Q: What does LDA on r2SCAN+rVV10 geometries give for a t-HfO2 (101) slab in vacuum (P42/nmc, 6 cation layers) (indexed on a 3.6 × 3.6 × 5.2 Å cell, with 2 H2O taken up on each face, doped with 1 Ti for Hf per 45 Å² cell, dopants in the second cation layer at the face with the lower vacuum level before doping) (remark: the same calculation in r2SCAN+rVV10 missed its lab check; the doped film is only metastable)?
A: The segregation energy from the film's middle (negative if favorable) is -0.073 eV per Ti.